DFT results

Formula	Space group	Case	Method	Remark	Result
monoclinic ZrO2	P21/c	Pt on Zr's site, in its lowest form at each charge	r2SCAN	the supercell may bias an open shell's anisotropy; not checked against measurements	lowest eigenvalue of the elastic dipole tensor in charge state +1, with the Fermi level at the VBM (positive for lattice expansion) -10.6 eV; intermediate principal double-force moment of the defect (elastic dipole, positive = expansive), charge +1, Fermi level at the top of the valence band -0.3 eV; largest principal value of the elastic dipole tensor in charge state +1 with the Fermi level at the VBM (positive for lattice expansion) 7.4 eV
gas-phase dissociative electron attachment e⁻ + ZnCl(dmae) → Zn(dmae) + Cl⁻	-	dmae: 2-dimethylaminoethoxo	PBE0-D3(BJ)//ωB97X-D3(BJ)	not checked against measurements	thermodynamic threshold (T = 0 K) 1.13 eV
CuAu-I ordered InGaAs$_2$	-	Sn dopant on an In site, In and Ga in alternate (001) planes (the real alloy is mostly random), charge +1, atom: As with 2 Ga at 2.52 Å, 1 Sn at 2.62 Å and 1 In at 2.65 Å, 2.6 Å from the defect	r2SCAN	-	ground-state Bader charge of As -0.67 e; change in As Bader charge relative to the perfect crystal 0.02 e
O$_2$_i molecule in a-In-Ga-Zn-O at an In:Ga:Zn atomic ratio of 5:1:6	-	at a site beside a void where it rests at charge 0 as a triplet O2 molecule, with O bonded to In at 2.64 Å, and O bonded to Zn at 2.29 Å, Zn at 2.38 Å, Fermi level at the conduction band minimum, against O2 gas	HISS	a learned potential made the glass; not checked against measurements, and a related check on crystals missed; without dispersion; one site in one model	ΔE$_f$ (charge 0) 1.41 eV
polar Pca2₁ HfO$_2$ containing Be on 6.25% of cation sites together with compensating O-site vacancies on 3.12% of O sites	-	stress-free, single Hf$_{30}$Be$_2$O$_{62}$ special quasirandom structure, collective polarization reversal through the nonpolar tetragonal intermediate	r2SCAN+rVV10	not checked against measurements; the tetragonal structure is distorted	polarization switching barrier 54.7 meV per formula unit; energy of the polarization-reversed state with respect to the starting state, for a fixed dopant arrangement 30.2 meV per formula unit; spontaneous polarisation along c, taken as half the switched charge 44.3 μC/cm2
COOH* → CO$_2$* + H* on the Si-terminated C54-TiSi$_2$(111) surface	-	-	harmonic transition-state theory on optB88-vdW//rev-vdW-DF2	the same calculation in rev-vdW-DF2 missed its lab check on barriers	log10(k$_1$/s⁻¹), forward step, T = 200 °C 6.2; log10(k$_1$/s⁻¹), forward step, T = 300 °C 7.4; log10(k$_1$/s⁻¹), forward step, T = 400 °C 8.3; log10 of the reverse rate coefficient in s⁻¹ per surface site at 300 °C, for unit coverages of the reacting species 1.9
interstitial O at the asymmetric 35.4° grain boundary (1 -4 1)/(-11 -4 5) (Σ27) in fcc Cu	-	site ranked 48 of 91 from the most stable by a learned potential, 1.23 solute atoms per nm²	LAK + Landauer transport	the same calculation in r2SCAN missed its lab check on pure metals' clean boundaries	impurity-induced excess boundary resistance (resistance × area) 0.158 fΩ m²; specific resistance 0.329 fΩ m²; ⟨R⟩, average electron reflection probability 27.1 %; Landauer G/A 0.8228 ×10¹⁵ S/m²
β-carborundum	-	Y dopant on a Si site	DD-RSH-CAM	-	nearest-neighbour Y–C distance, charge state +1 2.21 Å; Y dopant offset from the lattice site at q = +1 0.19 Å; nearest-neighbour Y–C distance, charge state 0 2.20 Å; Y dopant offset from the lattice site at q = 0 0.17 Å; nearest-neighbour Y–C distance, charge state -1 2.20 Å; Y dopant offset from the lattice site at q = -1 0.01 Å
(41-52) TB in WC-type MoP	-	-	r2SCAN	not checked against measurements	work of separation, W$_{sep}$ 2.89 J/m²
bare, unpassivated NiSi(010) (space group No. 62, Pnma setting, b shortest)	-	surface Ni atom (bonded to 3 Si, and to N of the adsorbate; level with the adsorbate-free surface's top heavy atom) beside reacted NO (split into N (on Ni and Si) and O (on Si)), coverage 0.89 × 10¹⁴ cm⁻²	r2SCAN ΔSCF on r2SCAN+rVV10 geometries	its lab check passed, but had no case like this; the thin slab distorts; the surface is metastable, as it has a lower form; its calibration, in a metal, may not carry over; other products may be lower	Ni 2p3/2 core-level binding energy relative to E$_F$ (calibrated against one experimental peak) 852.61 eV
hexagonal titanium (Ti)	P6$_3$/mmc	intrinsic I$_1$ fault on the (0001) plane, normal strain of +3% across the plane (positive = tensile), σ$_⊥$ held at the resulting value and its work included	RPBE on r2SCAN geometries	not checked against measurements	fault energy per unit area 137 mJ/m²
AlN (wurtzite), La content 4.17% of cation sites	-	no applied stress, one quasirandom Al$_{46}$La$_2$N$_{48}$ supercell, single-domain homogeneous reversal by way of the h-BN-type structure	r2SCAN	the same calculation in r2SCAN+rVV10 missed its lab check; real films switch at far lower fields	E$_c$,int from the path's maximum slope, forward direction 33.3 MV/cm; intrinsic coercive field from max. dE/dP along the path, backward switching 33.3 MV/cm
tetragonal YRu$_2$Si$_2$	I4/mmm	-	RPBE	not checked against measurements	areal ballistic conductance for transport normal to the (001) plane 0.668 ×10¹⁵ S/m²; areal ballistic conductance for transport normal to the (100) plane 0.505 ×10¹⁵ S/m²; areal ballistic conductance for transport normal to the (110) plane 0.482 ×10¹⁵ S/m²; areal ballistic conductance for transport normal to the (101) plane 0.537 ×10¹⁵ S/m²; areal ballistic conductance for transport normal to the (111) plane 0.487 ×10¹⁵ S/m²; orientation-averaged ballistic conductance per unit area 0.557 ×10¹⁵ S/m²
missing Si atom near the interface of SiO$_2$ on the polar faces of 4H-SiC	-	SiO$_2$ on Si-face 4H-SiC(0001), interface 1, 3.2 Å deep in the 4H-SiC, site with 4 C neighbours	HISS	one site in one model; shallow levels aren't counted; the defect moves or rebonds away from this site	most stable defect charge state at the valence-band edge of 4H-SiC 2 e; stable charge state at the CBM of 4H-SiC -3 e
am-InGaZnO$_4$	-	O atom (bonded to 1 In, 2 Ga and 1 Zn; to 2 Ga and 1 Zn without the defect; 3.39 Å from the defect) at interstitial H (charge +1; as a hydroxyl; nearest metals Ga at 2.3 Å, Ga at 2.4 Å, Zn at 2.6 Å, Zn at 2.6 Å and Ga at 2.9 Å)	LAK on r2SCAN geometries	such values missed their lab check; a learned potential made the glass	¹⁷O quadrupole coupling C_Q (eQV_zz/h) 2.68 MHz
the gas-phase dissociative ionization e⁻ + Re(OH)3 → Re(OH)2⁺ + OH + 2 e⁻	-	-	CCSD(T)//ωB97X-D3(BJ)	not checked against measurements; includes a large, rough spin-orbit shift; a ground state's spin is unsure	thermodynamic threshold (T = 0 K) 11.64 eV
the gas-phase dissociative ionization e⁻ + MoCp2(OH)2 → MoCp(OH)2⁺ + Cp + 2 e⁻	-	-	r2SCAN-D4//ωB97X-D3(BJ)	not checked against measurements; a ground state's spin is unsure	thermodynamic threshold (T = 0 K) 8.60 eV
Σ25 (430)[001] symmetric tilt grain boundary in diamond-cubic C	-	-	HSE06	not checked against measurements	excess energy of the grain boundary per unit area 3.870 J/m²
amorphous Ga-Zn oxide (Ga:Zn = 1:1)	-	O atom (bonded to 1 Ga and 3 Zn; 2.78 Å from the defect) at an O vacancy holding two H (charge +2; as one H on metal and a hydroxyl; the missing O was bonded to 2 Ga and 1 Zn; nearest metals Ga at 1.7 Å, Ga at 2.1 Å, Zn at 2.2 Å, Zn at 3.3 Å and Zn at 3.5 Å)	r2SCAN	not checked against measurements; a learned potential made the glass; without the cell's charged background, about 0.2 eV higher per unit of positive charge; with the core hole its sign may differ	initial-state oxygen 1s core-electron binding energy minus its mean value in the film without defects 0.44 eV; initial-state O 1s core-level shift (CLS) from the same atom's binding energy in the pristine structure 0.16 eV
the aqueous cleavage of the Si-O bond of Si(OSiH3)2F-OSiH3 (a cluster model of SiO2) by HF with acetic acid	-	3 further explicit waters, etchant at 1 mol/L, its parts already together, associative path	ωB97M-V/C-PCM//B3LYP-D4	this method missed its lab check; in ωB97M-V/SMD it lies below a neighboring minimum, so is no barrier from that side	relative Gibbs energy of TS2 (hydrogen transfer, 25 °C, separated reactants as zero) 51.4 kJ mol⁻¹; ΔG(TS3, Si–O cleavage) vs. separated reactants at 25 °C 50.3 kJ mol⁻¹
[Mn(C$_2$H$_3$O$_2$)(H$_2$O)$_4$]+ in aqueous media	-	distorted octahedral, sextet, ligand bound by 2 carboxyl O; ligand, in any protonation state: acetate	B3LYP-D4/C-PCM with no outer waters	-	O–H distance for the bond involving the most positive hydrogen atom 0.971 Å; zero point energy E$_{ZP}$ 381.8 kJ mol⁻¹; CN(Mn) 6
the gas-phase reaction SiH2Cl2 + NH3 → SiHCl2(NH2) + H2	-	-	transition-state theory on PBE0-D3(BJ)	not checked against measurements; the barrier from the reactants' complex may be much higher	log10(k$_{obs}$/s⁻¹) under pseudo-first-order conditions, 100 Pa co-reactant, 200 °C -11.7; log10(k$_{obs}$/s⁻¹) under pseudo-first-order conditions, 100 Pa co-reactant, 300 °C -9.2; log10(k$_{obs}$/s⁻¹) under pseudo-first-order conditions, 100 Pa co-reactant, 400 °C -7.3
a-InGaZnO (In:Ga:Zn = 1:3:2)	-	O atom (bonded to 1 In, 1 Ga and 1 Zn; 2.75 Å from the defect) at an O vacancy holding two H (charge +2; as one H on metal and a hydroxyl; the missing O was bonded to 2 Ga and 1 Zn; nearest metals Ga at 1.9 Å, Ga at 2.0 Å, Zn at 2.9 Å, Ga at 3.3 Å and Ga at 3.3 Å)	r2SCAN	such values missed their lab check; a learned potential made the glass	¹⁷O quadrupole coupling C_Q (eQV_zz/h) 5.14 MHz; EFG asymmetry parameter η 0.37
the gas-phase dissociative electron attachment e⁻ + InCl(NH2) → InCl + NH2⁻	-	-	CCSD(T)//ωB97X-D3(BJ)	not checked against measurements	thermodynamic threshold (T = 0 K) 0.16 eV
amorphous In-Ga-O with In:Ga = 3:1	-	O atom (bonded to 2 In and 1 Ga; 2.66 Å from the defect) at an O vacancy holding two H (charge +2; as one H on metal and a hydroxyl; the missing O was bonded to 2 In and 2 Ga; nearest metals Ga at 2.0 Å, In at 2.2 Å, Ga at 2.2 Å, In at 2.7 Å and Ga at 3.4 Å)	r2SCAN	such values missed their lab check; a learned potential made the glass	¹⁷O quadrupole coupling C_Q (eQV_zz/h) 3.97 MHz; EFG asymmetry parameter η 0.49
amorphous SiO2 with 4.1 Si-CH3 per nm²	-	inhibitor layer of aniline (bound by aniline → C6H6N* + H*, opening a bond of the surface), 1.45 nm² cell	optB88-vdW//r2SCAN+rVV10	r2SCAN+rVV10 missed its lab check on layers' densities and losses; one patch of a glass that a learned potential made; sensitive to the site; the slab may have a lower form; this layer may not form	θ$_{sat}$, until sites run out or further molecules gain over 1.2 eV less than the first 2.8 molecules per nm²
N + K system (two neutral atoms in free space)	-	lowest-energy state found, classical scattering from the repulsive branch, as a function of c.m. collision energy	scalar-relativistic r2SCAN	not checked against measurements	transport cross section at 100 eV 2.02 Å²; transport cross section at 300 eV 1.17 Å²; transport cross section at 1000 eV 0.499 Å²; transport cross section at 3000 eV 0.196 Å²
rutile stannic oxide	P4$_2$/mnm	Mg dopant on a Sn site, charge 0, spin 1, about C2v symmetry, nucleus: O with 2 Sn at 2.03 Å and 1 Mg at 2.07 Å, 2.89 Å from the atom with the most spin, mean of 2 alike	HSE06	-	smallest-magnitude principal value of the ¹⁷O hyperfine tensor -0.13 MHz; oxygen-17 hyperfine interaction tensor eigenvalue with the middle absolute value -2.41 MHz; ¹⁷O principal hyperfine coupling constant (largest in magnitude) -9.10 MHz; core-polarization contribution to the ¹⁷O isotropic hyperfine coupling constant 2.94 MHz
CHC(O)CHCCHC adsorbed on Ru(0001)	-	-	rev-vdW-DF2	-	q$_{Bader}$(ads) -1.53 e; ΔWF on adsorption, 1.02 nm² per adsorbate -0.36 eV; harmonic ν$_{max}$ of the adsorbate 2998 cm-1
dissociative electron attachment to gas-phase SiOClBr yielding Br⁻ and SiOCl	-	-	PBE0-D3(BJ)//ωB97X-D3(BJ)	not checked against measurements	thermodynamic threshold (T = 0 K) 0.31 eV
bare Si(100), with buckled dimers (p(2×2))	-	O atom (bonded to C; 4.1 Å above the adsorbate-free surface's top heavy atom) of intact adsorbed W(CO)6, coverage 0.85 per nm²	r2SCAN on r2SCAN+rVV10 geometries	at best metastable, as a reacted form is lower; less sure, as electrons probably drifted into a level that the hole pulls down	Bader charge of O with the core hole (hole charge included) -0.69 e; extra electrons in the adsorbate's Bader volumes with the core hole relative to the ground state (overestimate of charge transfer) 0.34
Hf(NEtMe)4 adsorbed on bare β-Mo2N(001)	-	undissociated, 0.69 molecules/nm²	r2SCAN+rVV10	the surface is metastable, as it has a lower form	surface deformation energy 0.67 eV; adsorbate preparation energy 2.67 eV; interaction energy of adsorbate and substrate frozen in their adsorbed geometries -7.19 eV; nonlocal dispersion component of E$_{ads}$ -1.68 eV